In experiments on SnCo2Sc (Fm-3m) at ambient pressure, the saturation moment per atom is 0.255 μB (at 4.2 or 5 K). With r²SCAN, we obtain for L21 SnCo2Sc (at p = 10 GPa) a net spin moment of 0.27 μB per atom.
With GLLB-SC, we obtain for ZrHf2N4 [C2/m] an average electron effective mass of 0.62 m_0.
With r²SCAN, we obtain for SnAu2Cu3 [C2/m] a lowest optical-branch frequency at the BZ center (negative for an imaginary mode) of 68.47 1/cm.
With r²SCAN, we obtain for RhRuZrSc [P4mm] (remark: doubtful) a density of electronic states g(E) within roughly 0.2 eV on either side of the Fermi level of 0.337 states/eV per atom, a Fermi-surface average of v_F of 3.284 10⁵ m/s and a ħω_p,c of 2.983 eV.